{"compound": "TaNb3AsP3", "space_group": "Cm", "system": "Sb substituting for P (site 5 of 6), 1 in 12", "method": "HSE06", "remark": "doubtful: it includes the strain energy of another functional's geometry", "energy of substitution [eV]": 2.64}